{"compound": "β-trisilicon tetranitride", "system": "B_Si, charge 0, spin 1/2, about Cs symmetry, nucleus: Si with 4 N at 1.73 to 1.76 Å, 3.25 Å from the atom with the most spin, mean of 2 alike", "method": "HSE06 hybrid DFT", "remark": "the isotropic part lacks core polarization", "smallest-magnitude principal value of the ²⁹Si hyperfine tensor [MHz]": 3.37, "intermediate-magnitude principal value of the ²⁹Si hyperfine tensor [MHz]": 4.86, "silicon-29 hyperfine interaction along the principal axis of strongest coupling [MHz]": 4.99}
{"compound": "near-interfacial V_O in an amorphous SiO2/InGaZnO4 bilayer, both layers amorphous", "system": "layer: amorphous SiO2, distance from interface 2: 5.6 Å, bonded atoms: 2 Si, Fermi level: VBM of a-InGaZnO4, reference: O2 molecules", "method": "HISS", "remark": "one site in one model; not checked against measurements", "formation energy of the defect with charge q = +1 [eV]": 3.97, "formation energy of the defect with charge q = 0 [eV]": 5.15}
{"compound": "hydroxylated α-cristobalite SiO2(101) (single silanols, 4.9 OH/nm²)", "system": "C atom (in a molecule with no bond to the surface; bonded to 2 O and C) of intact adsorbed tBuCOOH, surface coverage 0.61 nm⁻²", "method": "r2SCAN on r2SCAN+rVV10 geometries", "atoms-in-molecules (AIM) charge on C in the ground state [e]": 1.58, "QTAIM charge of C in the presence of the core hole, including the hole's charge [e]": 0.49, "Bader electrons gained by the adsorbate upon core-hole creation (overestimates the charge transfer)": 0.10}
{"compound": "Gd-doped layered hexagonal Al0.75Sc0.25N (8.33% of cation sites, layers held flat)", "system": "fully relaxed Al32Sc12Gd4N48 supercell, one special quasi-random structure", "method": "r2SCAN+rVV10", "crystal volume per cation-sublattice site [Å^3]": 22.59, "ratio of the c to the a lattice parameter": 1.262}
{"compound": "P42/nmc-phase Hf0.5Zr0.5O2 (tetragonal)", "system": "polar-phase (001) in-plane lattice, ε∥ = -1%, this phase in its lowest-energy epitaxial orientation, single quasirandom Hf16Zr16O64 supercell", "method": "DFT-LDA", "remark": "not checked against measurements", "mean optical dielectric constant": 5.40}
{"compound": "gaseous AsO2F", "system": "name: fluorodioxoarsenic", "method": "ωB97M-V//ωB97X-D3(BJ)", "remark": "not checked against measurements; spin-contaminated", "negative-ion vertical detachment energy [eV]": 4.06}
{"compound": "otherwise hydrogen-terminated Si(001) 2x1 surface", "system": "reaction CH3* + H* → CH4(g) (recombinative desorption) at neighbouring atoms of two dimers in one row (Si-CH3 and Si-H), A = 2.36 nm² per surface cell", "method": "transition-state theory on rev-vdW-DF2//r2SCAN+rVV10", "remark": "r2SCAN+rVV10 missed its lab check on barriers; a state with two lone dangling bonds may have a lower, spin-polarized form", "log10[k(400 °C)/s⁻¹]": -7.7, "log10[k(600 °C)/s⁻¹]": -2.9, "log10[k(800 °C)/s⁻¹]": 0.2, "log10[k(1000 °C)/s⁻¹]": 2.3}
{"compound": "zircon-type hafnium(IV) silicate", "system": "V_O–V_O, charge -3, spin 1/2, about C1 symmetry, nucleus: O with 1 Si at 1.62 Å and 2 Hf at 2.17 to 2.36 Å, 3.7 Å from the atom with the most spin", "method": "HSE06 hybrid DFT", "isotropic part of the ¹⁷O hyperfine tensor [MHz]": -13.4, "axial component of the ¹⁷O hyperfine tensor, (A∥ − A_iso)/2 [MHz]": -1.65, "Voronoi spin population of the atom [electrons]": 0.030, "PAW-sphere s spin population of the atom [electrons]": 0.001, "l = 1 component of the spin population in the atom's PAW sphere [electrons]": 0.006}